First-principles data

r2SCAN run on amorphous mixed oxide of indium, gallium and zinc in the atomic proportions 3:1:2, In atom (bonded to 6 O; 3.97 Å from the defect) at an O vacancy holding one H (charge -1; as H on metal; the missing O was bonded to 3 In and 1 Zn; nearest metals In at 1.7 Å, In at 2.1 Å, In at 2.5 Å, In at 2.7 Å and Zn at 3.7 Å) (remark: such values missed their lab check, which had only other elements; a learned potential made the glass; it may ionize in a larger cell; metals trap two of the electrons, and in HSE06 such forms are almost never as stable as charge +1) finished: C_Q(¹¹⁵In) = -264 MHz, quadrupolar asymmetry parameter η_Q = 0.09
PBEsol run on adsorbate-free Ge(100) with tilted dimers in a p(2×2) arrangement, band of the Hf-Cl stretch of Cl bonded to Ge and Hf (one mode per cell) at the reacting site after the step HfCl4 → HfCl3* + Cl*, slab model with a cell area of 1.3 nm² (remark: the product may have lower forms) finished: avg. bond length (stretching bonds) = 2.430 Å
r²SCAN+rVV10 run on wurtzite GaN(0001) sandwiched between short-circuited Ti(0001) electrodes, 8 cation planes thick, hcp Ti strained to fit the film, single domain (remark: not checked against measurements; an electrode reconstructed; an interface reacted; carriers spilled into the film in r2SCAN+rVV10, so barriers and fields reflect a pinned band edge, not the interface) finished: out-of-plane polarization change ΔP_z from the layered hexagonal phase to the film-center structure at zero field = 137.0 μC cm⁻², electric flux density at the center of the film = 140.7 μC cm⁻²
LAK on r²SCAN geometries run on amorphous In-Ga-O with In:Ga = 1:1, O atom (bonded to 4 In; 3.63 Å from the defect) at an O vacancy holding one H (charge +1; as H on metal; the missing O was bonded to 4 In; nearest metals In at 2.2 Å, In at 2.3 Å, In at 2.4 Å, In at 2.5 Å and In at 3.7 Å) (remark: such values missed their lab check; a learned potential made the glass) finished: oxygen-17 quadrupolar coupling C_Q = 1.94 MHz